DFT results

near-interface regular Si–O bond, a-HfO2 on a-SiO2, 1.3 Å into the amorphous SiO2 from interface 1, total charge 0, reaction: Si-O + a free H atom → Si• + H-O
functional: r²SCAN+rVV10
remark: one path at one site in one model; the bonds that change differ from those named; an end point may not be fully relaxed; not checked against measurements
energy of the initial state relative to the neutral site alone and a free H atom: -0.12 eV